HSE06 hybrid DFT run on SnB4S7 [Pmn21], (010) surface, ending in Sn over B2S2, from the bulk band edges finished: E_vac − E_CBM = 2.1 eV
r2SCAN meta-GGA run on LaCuO2 [P63/mmc, No. 194], (10-11)-oriented surface, top layer a half layer of La, then O, from the bulk band edges finished: E_vac − E_CBM = 0.6 eV
HSE06 hybrid DFT run on Hg3ZrS2Cl6 [P21/c, No. 14], (100)-oriented surface, top layer Cl, then Cl and Zr, from the bulk band edges finished: E_vac − E_CBM = 5.0 eV
r2SCAN meta-GGA run on monoclinic lutetium nickelate, (001)-oriented surface, top layer a half layer of O, then Ni, from the bulk band edges finished: E_vac − E_CBM = 5.3 eV
HSE06 hybrid DFT run on CuNiO2 [C2/m], (110) surface, ending in O over CuNi, from the bulk band edges finished: E_vac − E_CBM = 4.6 eV
r2SCAN meta-GGA run on hexagonal diyttrium dioxide sulfide [P-3m1, No. 164], (10-10)-oriented surface, top layer a half layer of S, then YO, from the bulk band edges finished: E_vac − E_CBM = 2.8 eV
HSE06 hybrid DFT run on lithium gallosilicate bromide sodalite (Li4Ga3Si3O12Br), (211)-oriented surface, top layer O, then O, a half layer of Li, Li (out of LiO) and GaSiO, from the bulk band edges finished: E_vac − E_CBM = 2.9 eV
r2SCAN+U run on spinel manganese gallium oxide, (110)-oriented surface, top layer a half layer of Ga, then O, from the bulk band edges finished: E_vac − E_CBM = 3.8 eV
HSE06 hybrid DFT run on Pb2O3 [P21/c], (10-1) surface, ending in O over O and O, from the bulk band edges finished: E_vac − E_CBM = 4.5 eV
HSE06 hybrid DFT run on Zn2MnPd2O8 [C2/m, No. 12], (31-1)-oriented surface, top layer O, then O and PdO, from the bulk band edges finished: E_vac − E_CBM = 5.1 eV
r2SCAN meta-GGA run on KNaThF6 [P-3, No. 147], (10-10)-oriented surface, top layer F, then a half layer of Na and F, from the bulk band edges finished: E_vac − E_CBM = 0.7 eV
r2SCAN+rVV10 run on CdZn4Te4Se [Imm2], (010) surface, ending in Zn over Te, Te, Zn and CdSe, from the bulk band edges finished: E_vac − E_CBM = 3.8 eV
r2SCAN+U run on CaV4O9 [P4/n, No. 85], (001)-oriented surface, top layer Ca, then 4 O and 4 V, from the bulk band edges finished: E_vac − E_CBM = 2.0 eV
r2SCAN+rVV10 run on TlBi2Cl7 [P-1], (010) surface, ending in Cl over Cl and Cl, from the bulk band edges finished: E_vac − E_CBM = 4.0 eV
HSE06 hybrid DFT run on Ca4BiNTe [Cmcm, No. 63], (101)-oriented surface, top layer Ca4BiNTe, then Ca4BiNTe, from the bulk band edges finished: E_vac − E_CBM = 2.4 eV
HSE06 hybrid DFT run on Tl2SnAs2S6 [P-3, No. 147], (0001)-oriented surface, top layer Tl, then 3 S, from the bulk band edges finished: E_vac − E_CBM = 3.8 eV
r2SCAN meta-GGA run on Mg2CoH5 [P4/nmm], (101) surface, ending in Mg2H3 over 2 H, from the bulk band edges finished: E_vac − E_CBM = 2.7 eV
r2SCAN meta-GGA run on potassium strontium hexanitrocuprate(II) (K2SrCu(NO2)6) [Fmmm, No. 69], (001)-oriented surface, top layer 2 O, then SrCuN4O4, from the bulk band edges finished: E_vac − E_CBM = 4.5 eV
r2SCAN+rVV10 run on germanium(IV) selenide (GeSe2) [Ibam, No. 72], (110)-oriented surface, top layer Se, then Se and 2 Ge, from the bulk band edges finished: E_vac − E_CBM = 4.8 eV
r2SCAN+rVV10 run on C2H2AgClN2S2 [P212121, No. 19], (010)-oriented surface, top layer H, then S, N and C, from the bulk band edges finished: E_vac − E_CBM = 3.0 eV
r2SCAN meta-GGA run on zinc monoxide (ZnO) [P63mc, No. 186], (10-10)-oriented surface, top layer ZnO, then Zn2O2, from the bulk band edges finished: E_vac − E_CBM = 4.8 eV [measured: ZnO (wurtzite, P63mc): electron affinity 4.35 eV]
HSE06 hybrid DFT run on Sr2FeSbO6 [I4/m, No. 87], (100)-oriented surface, top layer 2 O, then Sr2FeSbO2, from the bulk band edges finished: E_vac − E_CBM = 3.7 eV
HSE06 hybrid DFT run on cesium azidotetrazolate (CsCN7) [P212121, No. 19], (111)-oriented surface, top layer a half layer of N, then a half layer of N, CN (out of CN2), CsN (out of CsN2) and 2 N, from the bulk band edges finished: E_vac − E_CBM = 2.1 eV
HSE06 hybrid DFT run on Rb2CuBr2Cl2 [Cmce, No. 64], (001)-oriented surface, top layer Cl, then Rb2CuBr2, from the bulk band edges finished: E_vac − E_CBM = 5.0 eV
HSE06 hybrid DFT run on Sr3Fe2WO9 [C2/m], (110) surface, ending in half a plane of Fe over O (out of SrO3), half a plane of Fe, SrO2 (out of SrO3), half a plane of Fe and SrO, from the bulk band edges finished: E_vac − E_CBM = 2.1 eV
HSE06 hybrid DFT run on Zn4OS3 [P-43m, No. 215], (100)-oriented surface, top layer a half layer of Zn, then OS, from the bulk band edges finished: E_vac − E_CBM = 3.8 eV
HSE06 hybrid DFT run on LaAsS3 [Pna21, No. 33], (100)-oriented surface, top layer S (out of AsS), then As (out of AsS), La, S, S, S, S, La, AsS, AsS and La, from the bulk band edges finished: E_vac − E_CBM = 3.4 eV
r2SCAN+rVV10 run on Cu2InAlTe4 [I-42m, No. 121], (103)-oriented surface, top layer a half layer of Cu, then Te, from the bulk band edges finished: E_vac − E_CBM = 4.1 eV
r2SCAN+rVV10 run on In3AsP2 [Cc], (101) surface, ending in In3AsP2 over In3AsP2, from the bulk band edges finished: E_vac − E_CBM = 4.5 eV
r2SCAN meta-GGA run on Sr3CuRhO6 [C2/c], (001) surface, ending in Sr over O, from the bulk band edges finished: E_vac − E_CBM = 2.7 eV
r2SCAN meta-GGA run on Ba(AsF6)(BF4) [Pnma, No. 62], (001)-oriented surface, top layer a half layer of F, then 2 F, As, a half layer of F and 2 F, from the bulk band edges finished: E_vac − E_CBM = 3.5 eV
HSE06 hybrid DFT run on weberite-type La3TaO7, (110)-oriented surface, top layer a half layer of O, then 2 O and O, from the bulk band edges finished: E_vac − E_CBM = 1.9 eV